Calculations on complex of one oxygen vacancy and 2 fluorine atoms near the a-Al$_{2}$O$_{3}$/a-InGaZn$_{4}$O$_{7}$ interface (0.7 Å from interface 1 on the amorphous Al$_{2}$O$_{3}$ side) with hybrid DFT (HSE06) (remark: one site in one model; includes a wider rearrangement of the stack; a lower structure may be missing; not checked against measurements) yield a binding energy, positive = bound, referenced to 2 separate F interstitial atoms 3.7 Å into the amorphous Al$_{2}$O$_{3}$, at E$_{F}$ = E$_{V}$(a-InGaZn$_{4}$O$_{7}$) of 0.77 eV, a binding energy of 2 F atoms relative to separate interstitials 3.7 Å into amorphous Al$_{2}$O$_{3}$ (positive if bound), Fermi level in the middle of the amorphous InGaZn$_{4}$O$_{7}$ band gap of 1.91 eV and an E$_{B}$ (bound if positive) relative to 2 separate interstitial F atoms at 3.7 Å in a-Al$_{2}$O$_{3}$, for E$_{F}$ = E$_{CBM}$(a-InGaZn$_{4}$O$_{7}$) of 1.91 eV.